Computed values

According to PET-MAD-S 1.6 (machine-learned potential), Mg4Au3Sb (space group I4/mmm) (remark: doubtful: it relaxed to a cell whose proportions differ from the given one's by over 8%) has a mean atomic volume of 19.0 Å³ per atom.

According to rVV10, C2H6N10S2 (space group P-1) (at 1.5 GPa) has a mean atomic volume of 10.0 Å³ per atom.